Relaxed structures from a DFT study of these cases:
- a Ga vacancy with added H near the interface of Al2O3 on GaN(0001)
- a Ga vacancy near the interface of Al2O3 on GaN(0001)

They can include metastable forms and reference structures, such as a clean host or a free molecule. Learned potentials proposed many of the starting structures, and made any amorphous part.

A periodic cell (Al52Ga74H5N75O79, charge +1, net moment 1 μB), relaxed in r2SCAN:
285
Lattice="11.4785 0 0 -0.4415 11.47 0 -0.3313 -0.3754 23.6772" pbc="T T T"
N 7.868 5.497 0.037
N 0.799 10.096 0.042
N 8.746 2.457 0.097
N 2.521 4.008 0.092
N 10.956 4.793 0.143
N 6.974 8.559 0.148
N 6.544 0.179 0.236
N 0.338 1.696 0.194
N 4.755 6.268 0.166
N 3.92 9.372 0.212
N 1.688 7.071 0.255
N 10.052 7.838 0.27
N 9.161 10.905 0.252
Ga 5.164 1.488 0.687
Ga 2.16 2.196 0.714
Ga 7.36 3.741 0.677
Ga 8.305 0.735 0.847
Ga 10.474 3.013 0.777
Ga 4.313 4.475 0.752
Ga 1.228 5.256 0.815
Ga 9.577 6.021 0.809
Ga 6.56 6.758 0.774
Ga 3.486 7.579 0.824
Ga 0.342 8.368 0.835
Ga 5.684 9.836 0.839
Ga 2.549 10.631 0.756
Ga 10.966 11.345 0.795
Ga 8.697 9.096 0.871
N 5.181 1.465 2.672
N 2.104 2.224 2.681
N 10.491 2.996 2.726
N 7.391 3.751 2.675
N 4.301 4.512 2.712
N 6.526 6.812 2.733
N 2.533 10.647 2.719
N 10.944 11.399 2.741
N 8.283 0.714 2.775
N 1.22 5.291 2.751
N 9.604 6.047 2.757
N 3.43 7.586 2.76
N 0.344 8.359 2.77
N 8.721 9.117 2.801
N 5.648 9.879 2.772
Ga 5.633 3.242 3.336
Ga 6.504 0.21 3.375
Ga 3.425 0.962 3.35
Ga 0.343 1.723 3.362
Ga 8.717 2.506 3.376
Ga 2.541 4.003 3.362
Ga 10.931 4.778 3.385
Ga 7.833 5.524 3.363
Ga 4.756 6.297 3.357
Ga 1.662 7.076 3.399
Ga 10.053 7.835 3.4
Ga 6.955 8.594 3.41
Ga 3.865 9.383 3.373
Ga 0.786 10.14 3.409
Ga 9.17 10.909 3.402
N 6.502 0.221 5.328
N 3.408 0.979 5.312
N 0.326 1.735 5.324
N 8.718 2.503 5.336
N 5.625 3.264 5.296
N 2.521 4.025 5.317
N 10.919 4.791 5.336
N 7.833 5.556 5.318
N 4.742 6.328 5.309
N 1.64 7.092 5.346
N 3.851 9.401 5.325
N 10.05 7.855 5.358
N 6.952 8.629 5.358
N 0.765 10.152 5.361
N 9.161 10.92 5.355
Ga 4.295 4.541 5.925
Ga 3.413 7.609 5.944
Ga 11.362 -0.038 5.991
Ga 8.266 0.718 5.98
Ga 5.171 1.49 5.95
Ga 2.085 2.248 5.973
Ga 10.486 3.011 5.975
Ga 7.385 3.777 5.952
Ga 1.202 5.306 5.981
Ga 9.595 6.067 5.966
Ga 6.509 6.834 5.951
Ga 0.332 8.37 6.013
Ga 8.727 9.134 5.989
Ga 5.614 9.91 5.968
Ga 2.531 10.673 5.976
N 5.152 1.507 7.902
N 2.065 2.26 7.939
N 10.479 3.019 7.937
N 7.382 3.791 7.905
N 4.283 4.563 7.869
N 1.179 5.322 7.934
N 9.586 6.086 7.924
N 6.513 6.864 7.897
N 3.401 7.633 7.877
N 5.599 9.936 7.925
N 2.514 10.691 7.939
N 11.352 -0.027 7.958
N 8.257 0.713 7.951
N 0.33 8.401 7.992
N 8.737 9.146 7.954
Ga 8.705 2.51 8.537
Ga 5.6 3.292 8.507
Ga 2.529 4.058 8.536
Ga 7.819 5.581 8.541
Ga 4.724 6.359 8.481
Ga 6.943 8.664 8.515
Ga 3.827 9.397 8.541
Ga 6.465 0.256 8.579
Ga 3.4 1.003 8.575
Ga 0.308 1.744 8.607
Ga 10.889 4.814 8.577
Ga 1.666 7.106 8.62
Ga 10.053 7.849 8.58
Ga 0.761 10.191 8.585
Ga 9.16 10.929 8.61
N 5.593 3.318 10.444
N 4.742 6.384 10.394
N 3.384 1.029 10.542
N 8.696 2.516 10.48
N 2.553 4.049 10.49
N 7.791 5.588 10.505
N 1.723 7.042 10.506
N 6.911 8.717 10.454
N 3.785 9.413 10.498
O 0.837 10.519 10.507
N 6.412 0.306 10.557
N 0.28 1.752 10.597
N 10.849 4.818 10.56
N 9.924 7.837 10.579
N 9.179 10.941 10.604
Ga 7.351 3.785 11.037
Ga 4.321 4.635 11.044
Ga 1.201 5.34 11.03
Ga 6.453 6.898 11.016
Ga 2.064 2.31 11.129
Ga 10.428 3.023 11.133
Ga 3.393 7.602 11.128
H 0.385 8.039 11.052
Ga 5.565 9.951 11.056
Ga 8.213 0.752 11.172
Ga 5.08 1.627 11.205
Ga 8.64 9.182 11.163
Ga 2.573 10.721 11.165
Ga -0.142 -0.006 11.34
Ga 9.5 6.019 11.287
N 10.95 8.494 11.291
H 8.24 0.698 12.707
O 6.47 7.261 12.809
O 7.28 3.386 12.863
O 4.738 4.811 12.881
O 1.025 5.132 12.873
O 3.779 7.442 12.945
O 5.361 9.877 12.891
O 4.586 2.119 13.012
O 1.799 2.555 12.954
O 8.902 8.847 12.983
O 10.361 3.009 13.078
O 2.598 10.832 13.084
O 8.998 6.065 13.152
O 0.079 0.071 13.501
Al 5.609 3.415 13.743
Al 7.969 7.503 13.666
Al 0.482 3.637 13.77
Al 5.231 8.235 13.824
Al 8.69 2.852 13.865
O 0.283 7.982 13.911
Al 4.212 10.71 13.928
Al 3.939 5.975 13.98
Al 0.827 6.385 14.105
Al 10.272 8.794 14.19
Al 3.013 2.488 14.263
Al 1.317 11.233 14.292
O 8.659 1.241 14.712
Al 10.255 0.347 14.885
O 5.371 0.473 14.94
O -0.345 5.183 14.896
Al 9.272 5.648 14.945
O 2.395 6.093 14.896
O 6.901 8.474 14.864
O 4.14 3.745 15.005
O 4.226 9.32 14.998
O 5.043 6.759 15.08
O 2.832 0.952 15.221
O 6.639 2.888 15.18
O 8.958 3.921 15.197
O 9.448 7.497 15.189
O 9.442 10.117 15.177
O 1.393 3.096 15.258
Al 6.962 1.069 15.491
O 7.463 5.812 15.65
O 0.869 10.247 15.599
Al 7.925 9.512 15.909
Al 6.445 7.207 16.159
O 10.84 1.305 16.289
Al 7.449 4.082 16.311
O 7.072 10.933 16.361
Al 4.462 0.846 16.509
Al 2.351 6.457 16.624
Al 0.966 2.082 16.661
Al -0.238 5.002 16.678
Al 4.013 9.106 16.697
Al 4.345 3.988 16.752
O 2.488 8.206 16.866
O 9.64 5.737 17.046
Al 0.996 9.275 16.985
O 6.155 1.365 17.142
O 0.71 6.33 17.088
O 7.916 8.216 17.129
Al 9.571 7.538 17.174
O 3.814 2.379 17.283
O 5.951 4.447 17.409
O 5.269 7.98 17.356
O 10.793 8.849 17.405
O 3.944 10.741 17.436
O -0.03 3.437 17.454
O 3.252 5.208 17.487
Al 9.838 2.258 17.657
O 8.589 3.556 17.705
Al 7.195 0.251 17.924
O 1.603 1.395 18.178
O 8.756 0.929 18.263
O 1.616 9.867 18.579
Al 9.05 5.038 18.683
Al 3.31 2.306 19.001
O 9.755 7.298 19.04
Al 5.077 7.647 19.087
Al 10.3 9.232 19.134
Al 5.885 4.601 19.244
O 5.956 10.782 19.191
Al 1.559 -0.031 19.276
O 10.586 2.095 19.334
O -0.595 10.971 19.278
Al 0.291 3.407 19.426
O 2.107 3.658 19.352
O 10.721 4.907 19.405
Al 2.936 5.291 19.414
O 3.777 8.806 19.425
O 8.709 10.071 19.367
Al 4.121 10.646 19.363
O 4.666 5.985 19.467
O 1.714 6.629 19.514
Al 9.868 0.43 19.579
O 3.447 0.597 19.631
O 4.785 3.254 19.688
O 7.566 5.094 19.678
Al 1.977 8.43 19.703
Al -0.174 6.639 19.789
O 6.515 8.063 19.932
Al 7.13 9.653 19.851
O 0.163 8.487 20.118
O 1.591 -0.267 21.164
O 9.282 0.626 21.306
O 6.739 2.094 21.313
O 0.509 3.561 21.32
O 3.051 5.098 21.322
O 4.019 10.616 21.338
O 5.822 4.762 21.516
O 10.787 6.279 21.532
O 2.075 8.663 21.509
O 3.399 2.275 21.567
Al 5.238 2.927 21.577
O 8.984 3.838 21.573
O 7.24 9.748 21.621
Al 3.193 0.447 21.698
Al 7.619 5.111 21.669
O 8.028 6.897 21.709
O 4.841 7.636 21.746
O 10.034 9.258 21.729
Al 0.49 9.584 21.776
Al 8.349 2.121 21.889
Al 2.224 3.618 21.89
Al 6.644 8.057 21.89
Al 10.614 4.505 21.954
Al 4.486 5.888 21.98
Al 3.697 9.008 22.043
Al 9.643 7.512 22.114
Al 8.766 10.481 22.104
H -0.005 1.305 22.849
H 6.241 -0.231 22.892
H 1.356 6.722 22.912
N 5.265 2.867 23.646
N 3.101 0.513 23.665

A periodic cell (Al52Ga74H5N75O79, charge +3, net moment 1 μB), relaxed in r2SCAN:
285
Lattice="11.4785 0 0 -0.4415 11.47 0 -0.3313 -0.3754 23.6772" pbc="T T T"
N 7.884 5.492 0.046
N 0.819 10.09 0.049
N 8.764 2.454 0.103
N 2.541 4.005 0.102
N 6.559 0.175 0.244
N 0.357 1.696 0.198
N 10.974 4.788 0.155
N 4.771 6.261 0.177
N 6.988 8.553 0.166
N 3.934 9.363 0.226
N 1.705 7.067 0.271
N 10.069 7.835 0.286
N 9.18 10.902 0.263
Ga 5.181 1.484 0.692
Ga 2.176 2.194 0.72
Ga 7.376 3.736 0.677
Ga 8.32 0.734 0.847
Ga 10.491 3.009 0.782
Ga 4.33 4.471 0.762
Ga 1.246 5.252 0.82
Ga 9.593 6.016 0.814
Ga 6.575 6.751 0.78
Ga 3.504 7.572 0.835
Ga 0.36 8.364 0.843
Ga 5.698 9.834 0.845
Ga 2.567 10.628 0.761
Ga 10.987 11.346 0.792
Ga 8.712 9.095 0.878
N 5.194 1.467 2.683
N 2.12 2.226 2.692
N 10.506 2.995 2.736
N 7.403 3.751 2.681
N 4.316 4.514 2.727
N 6.538 6.81 2.742
N 2.551 10.649 2.727
N 10.962 11.404 2.741
N 8.294 0.719 2.779
N 1.238 5.29 2.761
N 9.618 6.046 2.771
N 3.449 7.586 2.776
N 0.362 8.359 2.787
N 8.733 9.12 2.815
N 5.658 9.883 2.782
Ga 5.647 3.242 3.339
Ga 6.517 0.213 3.375
Ga 3.439 0.963 3.352
Ga 0.359 1.725 3.363
Ga 8.729 2.51 3.373
Ga 2.557 4.003 3.366
Ga 10.949 4.775 3.381
Ga 7.843 5.523 3.359
Ga 4.773 6.298 3.366
Ga 1.684 7.071 3.395
Ga 10.066 7.835 3.394
Ga 6.96 8.593 3.4
Ga 3.877 9.385 3.379
Ga 0.803 10.149 3.398
Ga 9.187 10.921 3.386
N 6.512 0.225 5.338
N 3.418 0.981 5.324
N 0.341 1.739 5.335
N 8.727 2.515 5.343
N 5.637 3.269 5.309
N 2.536 4.031 5.334
N 10.94 4.791 5.345
N 7.839 5.56 5.325
N 4.762 6.335 5.331
N 3.856 9.406 5.346
N 9.177 10.945 5.345
N 1.666 7.087 5.355
N 10.059 7.862 5.377
N 6.948 8.632 5.356
N 0.78 10.169 5.356
Ga 5.179 1.496 5.948
Ga 4.31 4.546 5.928
Ga 9.602 6.052 5.932
Ga 8.713 9.169 5.925
Ga 11.377 -0.032 5.988
Ga 8.276 0.731 5.97
Ga 2.099 2.252 5.972
Ga 10.496 3.01 5.97
Ga 7.394 3.783 5.955
Ga 1.218 5.306 5.98
Ga 6.528 6.842 5.959
Ga 3.436 7.613 5.951
Ga 0.369 8.386 5.952
Ga 5.621 9.917 5.966
Ga 2.539 10.681 5.983
N 5.151 1.514 7.907
N 2.077 2.272 7.948
N 10.488 3.023 7.944
N 7.391 3.807 7.922
N 4.297 4.579 7.882
N 9.595 6.082 7.919
N 6.541 6.883 7.93
N 3.417 7.636 7.913
N 8.717 9.199 7.899
N 5.603 9.94 7.941
N -0.112 -0.025 7.976
N 8.264 0.727 7.951
N 1.19 5.333 7.967
N 0.362 8.416 7.95
N 2.507 10.695 7.966
Ga 10.033 7.892 8.29
Ga 8.71 2.52 8.531
Ga 5.606 3.296 8.503
Ga 2.551 4.06 8.536
Ga 4.757 6.362 8.49
Ga 6.96 8.69 8.518
Ga 3.834 9.418 8.548
Ga 6.471 0.269 8.561
Ga 3.402 1.009 8.583
Ga 0.325 1.754 8.602
Ga 10.892 4.809 8.577
Ga 7.837 5.587 8.563
Ga 1.669 7.121 8.553
Ga 0.758 10.195 8.615
Ga 9.166 10.954 8.597
N 10.288 8.217 10.269
N 5.578 3.317 10.442
N 4.781 6.396 10.421
N 6.413 0.322 10.534
N 8.693 2.532 10.485
N 2.569 4.086 10.502
N 7.819 5.587 10.549
N 1.746 7.068 10.543
N 6.971 8.756 10.485
N 3.785 9.443 10.523
N 3.36 1.024 10.556
N 0.315 1.748 10.596
N 10.858 4.766 10.567
O 0.79 10.388 10.62
N 9.202 11.006 10.604
H 1.101 7.75 10.94
Ga 7.32 3.77 11.049
Ga 10.437 2.967 11.143
Ga 4.344 4.638 11.076
Ga 1.187 5.291 11.052
Ga 6.508 6.918 11.064
Ga 3.503 7.64 11.143
Ga 5.557 9.998 11.077
Ga 8.184 0.806 11.174
Ga 5.074 1.615 11.205
Ga 2.082 2.333 11.166
N 10.35 7.524 11.21
Ga 2.547 10.735 11.22
Ga -0.123 0.039 11.371
Ga 8.501 9.45 11.358
Ga 9.475 5.751 11.495
H 8.207 0.595 12.699
O 6.594 7.368 12.828
O 7.246 3.37 12.868
O 4.725 4.795 12.923
O 0.999 5.13 12.864
O 3.881 7.519 12.939
O 5.393 9.981 12.925
O 4.626 2.02 12.999
O 1.755 2.571 12.979
O 9.092 8.872 12.974
O 10.317 3.019 13.08
O 2.574 10.857 13.165
O 8.964 6.007 13.27
O -0.004 0.027 13.436
Al 8.115 7.571 13.721
O 0.264 7.905 13.683
Al 5.557 3.347 13.775
Al 0.426 3.676 13.799
Al 8.637 2.88 13.902
Al 5.33 8.306 13.861
Al 3.997 6.053 13.959
Al 4.212 10.774 13.986
Al 0.831 6.372 14.11
Al 1.177 11.153 14.275
Al 2.847 2.491 14.385
Al 10.521 8.895 14.421
O 8.604 1.239 14.688
O 2.447 6.117 14.834
Al 10.186 0.378 14.867
O -0.35 5.17 14.885
O 6.975 8.498 14.886
O 4.127 3.608 15.036
O 4.305 9.368 15.035
O 5.238 0.55 15.096
Al 9.286 5.642 15.064
O 5.109 6.795 15.07
O 6.648 2.882 15.194
O 8.959 3.905 15.243
O 9.524 7.536 15.22
O 9.409 10.161 15.21
O 2.32 0.969 15.308
O 1.378 3.251 15.293
O 0.608 9.899 15.363
Al 6.949 1.083 15.532
O 7.503 5.812 15.762
Al 7.944 9.534 15.969
O 10.873 1.314 16.218
Al 6.49 7.216 16.195
Al 7.458 4.06 16.369
O 7.023 10.932 16.371
Al 1.063 1.981 16.576
Al 2.419 6.465 16.572
Al -0.148 4.972 16.673
Al 4.071 9.114 16.734
Al 4.651 0.854 16.775
Al 4.351 3.952 16.77
O 2.536 8.224 16.799
O 0.752 6.384 16.948
Al 0.982 9.184 16.947
O 9.714 5.723 17.047
O 6.284 1.413 17.248
Al 9.581 7.52 17.219
O 7.935 8.218 17.161
O 3.833 2.335 17.33
O 5.951 4.401 17.428
O 5.298 7.966 17.377
O 10.783 8.842 17.421
O 0.018 3.402 17.453
O 3.264 5.198 17.456
O 4.019 10.725 17.52
Al 9.919 2.27 17.652
O 8.628 3.541 17.734
Al 7.3 0.232 17.975
O 8.869 0.896 18.213
O 1.616 1.373 18.187
O 1.612 9.842 18.506
Al 9.09 5.022 18.699
Al 3.319 2.296 19.07
O 9.772 7.279 19.06
Al 5.096 7.632 19.113
Al 10.317 9.231 19.159
O 6.016 10.788 19.232
Al 1.589 -0.058 19.263
O 2.136 3.663 19.347
Al 5.906 4.587 19.267
O -0.565 10.954 19.299
O 10.617 2.098 19.355
Al 0.329 3.396 19.419
O 10.772 4.908 19.394
Al 2.949 5.294 19.412
O 3.792 8.801 19.428
O 8.728 10.068 19.361
Al 4.188 10.63 19.447
O 4.676 5.968 19.455
O 1.722 6.629 19.468
Al 9.921 0.438 19.592
O 3.484 0.567 19.638
O 4.811 3.234 19.706
O 7.59 5.091 19.679
Al 1.992 8.427 19.694
Al -0.155 6.632 19.817
O 6.534 8.051 19.949
Al 7.168 9.631 19.878
O 0.189 8.481 20.119
O 1.629 -0.299 21.155
O 9.305 0.619 21.309
O 6.762 2.085 21.32
O 0.535 3.561 21.323
O 3.062 5.103 21.323
O 4.051 10.599 21.366
O 3.399 2.265 21.547
O 5.841 4.758 21.513
O 10.807 6.272 21.547
O 2.097 8.641 21.506
Al 5.262 2.918 21.586
O 9.008 3.835 21.577
O 7.272 9.73 21.641
Al 3.207 0.435 21.713
Al 7.641 5.105 21.671
O 8.048 6.889 21.722
O 10.057 9.249 21.73
O 4.86 7.623 21.752
Al 0.514 9.569 21.782
Al 8.373 2.117 21.892
Al 2.24 3.62 21.9
Al 6.663 8.045 21.911
Al 10.638 4.494 21.965
Al 4.5 5.877 21.992
Al 9.66 7.505 22.129
Al 3.712 8.986 22.061
Al 8.793 10.477 22.115
H 6.255 -0.235 22.9
H 0.014 1.312 22.854
H 1.376 6.72 22.927
N 5.277 2.863 23.649
N 3.117 0.511 23.673

A periodic cell (Al52Ga74H5N75O79, charge +1, net moment 1 μB), relaxed in r2SCAN:
285
Lattice="11.4785 0 0 -0.4415 11.47 0 -0.3313 -0.3754 23.6772" pbc="T T T"
N 3.455 0.883 -0.001
N 7.891 5.491 0.04
N 0.825 10.092 0.045
N 8.77 2.452 0.101
N 2.546 4.003 0.104
N 10.98 4.787 0.139
N 6.565 0.176 0.243
N 0.363 1.696 0.196
N 4.78 6.259 0.172
N 6.997 8.552 0.162
N 3.944 9.364 0.222
N 1.713 7.067 0.263
N 10.077 7.835 0.277
N 9.184 10.902 0.257
Ga 5.186 1.484 0.699
Ga 2.182 2.192 0.726
Ga 7.383 3.736 0.682
Ga 8.327 0.733 0.85
Ga 10.497 3.012 0.781
Ga 4.336 4.471 0.764
Ga 1.248 5.252 0.818
Ga 9.602 6.015 0.809
Ga 6.584 6.75 0.782
Ga 3.512 7.571 0.832
Ga 0.367 8.365 0.84
Ga 5.706 9.834 0.847
Ga 2.573 10.626 0.764
Ga 10.991 11.346 0.793
Ga 8.721 9.094 0.877
N 5.198 1.47 2.684
N 2.123 2.225 2.692
N 10.509 2.999 2.731
N 7.408 3.756 2.68
N 4.321 4.515 2.724
N 6.545 6.812 2.738
N 2.554 10.651 2.723
N 10.964 11.406 2.737
N 8.297 0.721 2.777
N 1.239 5.29 2.754
N 9.623 6.048 2.758
N 3.455 7.588 2.767
N 0.367 8.362 2.776
N 8.737 9.123 2.805
N 5.663 9.885 2.779
Ga 5.653 3.246 3.349
Ga 6.521 0.215 3.384
Ga 3.443 0.964 3.363
Ga 0.36 1.726 3.37
Ga 8.732 2.512 3.382
Ga 2.56 4.005 3.37
Ga 10.949 4.78 3.39
Ga 7.854 5.528 3.371
Ga 4.779 6.3 3.37
Ga 1.687 7.074 3.397
Ga 10.07 7.838 3.398
Ga 6.968 8.596 3.409
Ga 3.881 9.388 3.383
Ga 0.805 10.149 3.405
Ga 9.189 10.921 3.396
N 6.512 0.232 5.337
N 3.421 0.984 5.327
N 0.339 1.742 5.332
N 8.725 2.519 5.341
N 5.643 3.274 5.311
N 2.539 4.031 5.327
N 10.935 4.799 5.34
N 7.852 5.569 5.325
N 4.766 6.337 5.323
N 1.668 7.089 5.341
N 3.857 9.413 5.337
N 9.175 10.949 5.342
N 10.062 7.872 5.354
N 6.951 8.638 5.351
N 0.78 10.172 5.351
Ga 4.311 4.55 5.936
Ga 3.437 7.618 5.949
Ga 11.374 -0.033 6.001
Ga 8.276 0.734 5.986
Ga 5.182 1.502 5.965
Ga 2.097 2.254 5.981
Ga 10.494 3.018 5.981
Ga 7.401 3.796 5.972
Ga 1.215 5.309 5.983
Ga 9.614 6.081 5.974
Ga 6.535 6.846 5.968
Ga 0.362 8.384 5.972
Ga 8.723 9.166 5.954
Ga 5.621 9.922 5.975
Ga 2.535 10.682 5.998
N 5.148 1.528 7.918
N 2.071 2.273 7.947
N 10.48 3.024 7.937
N 7.394 3.828 7.929
N 4.296 4.58 7.881
N 1.19 5.327 7.946
N 9.617 6.124 7.929
N 6.541 6.884 7.921
N 3.428 7.644 7.893
N 0.385 8.41 7.925
N 8.704 9.215 7.889
N 5.59 9.957 7.933
N 11.36 -0.028 7.975
N 8.251 0.741 7.955
N 2.499 10.702 7.972
Ga 5.614 3.312 8.524
Ga 2.543 4.065 8.54
Ga 4.756 6.371 8.488
Ga 1.677 7.117 8.544
Ga 10.062 7.951 8.47
Ga 6.952 8.698 8.52
Ga 6.463 0.276 8.586
Ga 3.396 1.014 8.595
Ga 0.312 1.752 8.606
Ga 8.703 2.53 8.551
Ga 10.883 4.822 8.597
Ga 7.868 5.617 8.585
Ga 3.829 9.422 8.561
Ga 0.743 10.172 8.631
Ga 9.152 10.958 8.619
N 10.004 8.261 10.31
N 4.764 6.401 10.409
N 8.665 2.528 10.495
N 5.584 3.336 10.465
N 2.557 4.086 10.495
N 1.803 7.05 10.492
N 6.898 8.766 10.464
N 3.775 9.457 10.531
N 6.383 0.334 10.561
N 3.35 1.04 10.568
N 0.302 1.72 10.595
N 10.86 4.682 10.55
N 7.838 5.611 10.56
O 0.788 10.393 10.613
N 9.143 11.025 10.619
H 0.973 7.58 10.82
Ga 1.145 5.319 11.005
Ga 6.496 6.931 11.014
N 10.663 7.308 10.994
Ga 2.051 2.346 11.149
Ga 10.417 2.945 11.134
Ga 7.341 3.809 11.068
Ga 4.323 4.653 11.066
Ga 3.486 7.65 11.144
Ga 8.653 9.233 11.136
Ga 5.561 9.994 11.089
Ga 8.171 0.785 11.193
Ga 5.056 1.641 11.225
Ga 2.535 10.742 11.218
Ga -0.161 0.005 11.337
Ga 9.551 5.888 11.481
H 8.153 0.71 12.728
O 0.985 5.21 12.842
O 6.474 7.329 12.801
O 7.239 3.38 12.893
O 4.706 4.816 12.913
O 9.001 8.788 12.942
O 5.36 9.954 12.938
O 4.559 2.097 13.037
O 1.738 2.648 12.961
O 3.806 7.505 12.96
O 10.322 3.027 13.084
O 2.582 10.896 13.162
O 8.851 5.956 13.291
O 0.018 0.04 13.464
Al 7.992 7.504 13.646
Al 5.567 3.396 13.776
Al 0.42 3.736 13.764
O 0.291 8.038 13.834
Al 8.661 2.873 13.888
Al 5.267 8.282 13.851
Al 3.948 6.031 13.977
Al 4.192 10.747 13.992
Al 0.81 6.444 14.087
Al 10.29 8.795 14.239
Al 2.888 2.576 14.316
Al 1.217 11.232 14.298
O 8.633 1.241 14.72
Al 10.227 0.356 14.861
O -0.384 5.235 14.855
O 2.397 6.14 14.864
O 6.943 8.454 14.876
O 4.122 3.718 15.04
Al 9.235 5.638 15.05
O 4.269 9.345 15.046
O 5.257 0.527 15.076
O 5.068 6.776 15.086
O 6.616 2.872 15.216
O 9.474 7.501 15.228
O 9.432 10.125 15.175
O 2.382 1.106 15.274
O 1.343 3.332 15.286
O 8.955 3.889 15.254
Al 6.962 1.068 15.513
O 0.867 10.156 15.565
O 7.466 5.778 15.797
Al 7.951 9.491 15.929
O 10.903 1.3 16.218
Al 6.467 7.197 16.19
O 7.044 10.9 16.342
Al 7.456 4.029 16.381
Al 1.099 1.993 16.532
Al -0.156 4.927 16.616
Al 2.381 6.44 16.608
Al 4.652 0.846 16.744
Al 4.046 9.093 16.741
Al 4.368 3.97 16.776
O 2.525 8.186 16.881
Al 1.021 9.243 16.986
O 9.706 5.698 17.056
O 0.745 6.287 17.059
O 6.295 1.374 17.236
Al 9.602 7.507 17.199
O 7.947 8.216 17.162
O 3.868 2.343 17.317
O 5.298 7.964 17.384
O 10.823 8.825 17.414
O 0.007 3.386 17.459
O 5.961 4.382 17.461
O 3.284 5.2 17.484
O 4.016 10.719 17.516
Al 9.938 2.237 17.635
O 8.631 3.499 17.741
Al 7.317 0.191 17.945
O 8.883 0.862 18.201
O 1.648 1.381 18.171
O 1.651 9.848 18.571
Al 9.096 4.985 18.685
Al 3.319 2.291 19.038
O 9.791 7.288 19.054
Al 5.106 7.624 19.115
Al 10.339 9.212 19.142
O 6.028 10.763 19.216
Al 1.601 -0.046 19.267
O 2.14 3.655 19.349
Al 5.913 4.575 19.286
O -0.549 10.945 19.286
O 10.628 2.073 19.353
Al 0.33 3.385 19.404
O 10.754 4.883 19.433
Al 2.958 5.284 19.418
O 8.75 10.052 19.375
Al 4.19 10.627 19.435
O 4.688 5.964 19.48
O 1.74 6.62 19.51
O 3.814 8.793 19.454
Al 9.929 0.418 19.586
O 3.497 0.577 19.646
O 4.805 3.228 19.717
O 7.604 5.075 19.684
Al 2.006 8.419 19.71
Al -0.145 6.619 19.799
Al 7.183 9.611 19.867
O 6.549 8.032 19.951
O 0.199 8.475 20.129
O 1.63 -0.283 21.163
O 9.307 0.612 21.304
O 6.763 2.076 21.324
O 0.545 3.542 21.323
O 3.074 5.087 21.331
O 4.061 10.605 21.366
O 5.853 4.75 21.511
O 10.821 6.272 21.543
O 2.107 8.652 21.517
O 3.41 2.261 21.573
Al 5.261 2.909 21.59
O 9.012 3.823 21.579
O 7.277 9.723 21.633
Al 3.215 0.436 21.715
Al 7.654 5.099 21.67
O 8.062 6.884 21.721
O 10.066 9.25 21.736
O 4.871 7.621 21.757
Al 0.52 9.573 21.779
Al 8.376 2.109 21.892
Al 2.246 3.61 21.904
Al 10.647 4.49 21.941
Al 6.675 8.039 21.91
Al 4.512 5.872 21.986
Al 9.676 7.503 22.121
Al 3.726 8.99 22.058
Al 8.797 10.472 22.11
H 6.258 -0.232 22.898
H 0.023 1.313 22.851
H 1.381 6.719 22.92
N 5.285 2.862 23.652
